Simulation summary

At the HSE06 level, TiAl3-type NbGa<sub>3</sub> (uniaxial strain ∥ [001]: +0.8%) shows a lowest zone-centre optic mode frequency (negative when imaginary) of 92.48 1/cm.
At the r2SCAN+D3(BJ) level, CaZn2SO6 [R-3] shows a lowest zone-centre optic mode frequency (negative when imaginary) of 121.3 1/cm, an average high-frequency dielectric constant of 3.458, a static refractive index n(0) averaged over directions of 1.860 and a birefringence Δn (n<sub>e</sub> − n<sub>o</sub>) of -0.148.
At the MACE-MPA-0 (machine-learned potential) level, Sc<sub>2</sub>InSb [R-3m] shows a lowest zone-centre optic mode frequency (negative when imaginary) of 81.61 1/cm.
According to PBEsol, ScTiZn [P4/nmm] has a lowest zone-centre optic mode frequency (negative when imaginary) of 106.3 1/cm, an ab-plane electron-phonon resistivity at 300 K of 50.98 μΩ·cm, an e-ph resistivity at 300 K (I ∥ c) of 116.7 μΩ·cm, a dimensionless electron–phonon coupling λ<sub>el</sub>-ph of 0.424 and a mean free path of electrons at 300 K of 2.782 nm.
At the r2SCAN level, CaMgPH [R-3m] shows a lowest zone-centre optic mode frequency (negative when imaginary) of 125.8 1/cm.
According to vdW-DF2, Mg<sub>2</sub>GeO<sub>4</sub> [Fd-3m] (uniaxial strain ∥ [001]: +3%) has a lowest zone-centre optic mode frequency (negative when imaginary) of 187.4 1/cm.
At the r2SCAN level, AlB2-type CrB<sub>2</sub> (+0.75% equibiaxial strain in (11-20)) shows a lowest zone-centre optic mode frequency (negative when imaginary) of 410.0 1/cm.
At the MACE-MPA-0 (machine-learned potential) level, PtAgCu<sub>2</sub> [P4mm] shows a lowest zone-centre optic mode frequency (negative when imaginary) of 83.07 1/cm.
At the LDA level, LaFBr<sub>2</sub> [P6<sub>3</sub>/mmc] shows a lowest zone-centre optic mode frequency (negative when imaginary) of 18.99 1/cm.
According to PBEsol, VCuAu<sub>2</sub> [I-4m2] (remark: not the ground state) has a lowest zone-centre optic mode frequency (negative when imaginary) of 120.6 1/cm.
At the rVV10 level, HfSn2S3Se3 [R3] (on the lattice of TiSn2S3Se3) shows a lowest zone-centre optic mode frequency (negative when imaginary) of 53.81 1/cm.
According to PET-OMat-S+D3(BJ) (machine-learned potential), HfSnSSe3 [Cm] has a lowest zone-centre optic mode frequency (negative when imaginary) of 21.41 1/cm.